formula	symmetry	case	method	remark	result
RuFeAl2	Fm-3m	(110) surface, 6.2 Å film	r2SCAN	-	DOS near E_F (about ±0.2 eV) 0.472 states/eV per atom; spin polarisation in the vicinity of the Fermi level -29.63 %; highest spin magnetic moment among all atomic sites 2.698 μ_B
Sc3FeSi3	C2/m	titanium substitutional on scandium (10-fold site), on 1 of 18 sublattice sites	r2SCAN	-	substitution energy E_sub 0.37 eV
Zr4Ti2NbBi	Amm2	-	r2SCAN	-	density 7.459 g/cc; ⟨d_NN⟩ 2.917 Å; lattice parameter a 4.792 Å; unit cell dimension b 6.915 Å; unit-cell parameter c 10.25 Å; mean bond length at the Ti site for 10-fold coordination 3.030 Å
Ta5NbMo6	Immm	-	PET-OMat-S (machine-learned potential)	-	lowest zone-centre optic mode frequency (negative when imaginary) 108.0 cm-1
TaMoS3Se	R3m	bromine substitutional on selenium, on 1 of 4 sublattice sites	optB88-vdW	-	DOS near E_F (about ±0.4 eV) 0.451 states/eV per atom
Zr3TiO8	Cm	-	HSE06	-	formation energy from the elements -3.50 eV atom⁻¹
Hf2PtSe4Te2	-	neutral vacancy on the tellurium sublattice (next to 3 Hf) in a sheet, vs. pure elements, 27 atoms/cell	HSE06	doubtful	E_form 2.20 eV
Ti3B3N	Cmcm	(001) face, 7.5 Å thick film	HISS	-	E_vac − E_F 3.82 eV
Pd7Ag2	P-31m	(10-10) surface, 8.3 Å film	r2SCAN	-	theoretical electronic band gap 0.00 eV
Ta2W3S9Se	R3m	neutral vacancy on the tungsten sublattice (site 3 of 3), 45 atoms/cell	BEEF-vdW	-	DOS near E_F (about ±0.4 eV) 0.343 states/eV per atom
Ta3Nb5Si6	Amm2	-	r2SCAN	-	theoretical electronic band gap 0.00 eV
Ni2AgCuAl6	P3m1	neutral vacancy on the nickel sublattice (site 1 of 2), vs. pure elements, 40 atoms/cell	r2SCAN	-	E_form 2.06 eV
WAlO4	Cmmm	boron substitutional on oxygen (next to 1 Al and 2 W), 25% B doping	HSE06	-	DOS near E_F (about ±0.4 eV) 0.051 states/eV per atom
TiMo	Pmmn	(010) face, 6.7 Å thick film	PBEsol	-	E_vac − E_F 4.64 eV
WMoIrAg	-	slab cut parallel to the (001) plane, ~10 Å thick, indexed on the ordered crystal's axes	TM	-	E_vac − E_F 4.34 eV
CdZnTe2	P1	copper substitutional on zinc (site 1 of 3), on 1 of 6 sublattice sites	r2SCAN	-	lattice parameter a 4.415 Å; unit cell dimension b 7.362 Å; unit-cell parameter c 11.80 Å; average of the 4 shortest interatomic distances from the doping site 2.588 Å; per-atom volume change ΔV/V_0 -1.276 %
TiW2Mn	P4/nmm	(100) face, 8.6 Å thick film	r2SCAN	-	⟨d_NN⟩ 2.529 Å; height difference between the highest and lowest nuclei in the film 6.610 Å; minimum interatomic distance 2.405 Å
MoCu5	P2/m	-	optPBE-vdW	-	DOS near E_F (about ±0.4 eV) 0.555 states/eV per atom
HfMnPd14	P4/mmm	-	PBEsol	-	DOS near E_F (about ±0.4 eV) 1.069 states/eV per atom; spin polarisation in the vicinity of the Fermi level -0.51 %; highest spin magnetic moment among all atomic sites 3.915 μ_B
BaScAuTe3	Cmcm	S substituting for Te (3-fold site), 1 in 18	PBEsol	-	substitution energy E_sub -0.60 eV
Zr2B	R3m	-	r2SCAN	-	lattice parameter a 3.209 Å; unit-cell parameter c 34.51 Å
NbW2S5Te	-	neutral S vacancy (site 4 of 5) in a sheet, 27-atom cell	HISS+SOC	doubtful	E_vac − E_F 5.17 eV
Au6Cu2Ga	C2/m	neutral vacancy on the copper sublattice, 36 atoms/cell	r2SCAN	-	average outward breathing displacement of the defect's nearest neighbours -0.026 Å; maximum atomic displacement in the host lattice 0.118 Å
CdHg2Zn2Se5	Imm2	-	LDA	-	formation energy from the elements -0.44 eV atom⁻¹
SbAs3Ag4Se8	R-3m	-	PBEsol	doubtful: the cell and its end members may not have kept one structure	mixing enthalpy with respect to R-3m SbAgSe2 and R-3m AsAgSe2 7.247 meV per atom
MgHfSn2	R-3m	(11-20) face, 8.3 Å thick film	AM05	-	DOS near E_F (about ±0.2 eV) 0.547 states/eV per atom
Mn (manganese metal)	I-43m	gallium on a lattice site (site 4 of 4), on 1 of 29 sublattice sites	r2SCAN	doubtful: the cells may be in different spin or electronic states, so their differences needn't come from the stated change	substitution energy E_sub 0.39 eV
Ga2SeS	P2/m	free-standing 2D crystal, thickness of 2 layers	GW (G0W0 from PBEsol)	-	theoretical direct band gap 3.019 eV
HfTiS2Se2	P2/m	-	vdW-DF2	-	cell volume per atom 24.7 Å³/atom
PbSe2	Pa-3	(110) surface, 10.1 Å film	PBEsol	-	ionisation energy 4.38 eV
Ca3N2	P-3m1	(11-20) surface, 11.5 Å film	PBEsol	-	surface formation energy 1.08 J/m2
Ti2FeCoSb2	I-42d	neutral iron-on-cobalt antisite, 24 atoms/cell	PBEsol	-	DOS near E_F (about ±0.4 eV) 1.016 states/eV per atom; spin polarisation in the vicinity of the Fermi level -31.75 %; total spin magnetic moment of the cell 4.55 μ_B; highest spin magnetic moment among all atomic sites 0.875 μ_B